Computed values

When Co₃PdSi₈ (cobalt palladium silicide) (C2/m) is calculated with DFT-LDA (remark: doubtful: it includes the strain energy of another functional's geometry), the formation energy per atom is -0.55 eV/atom.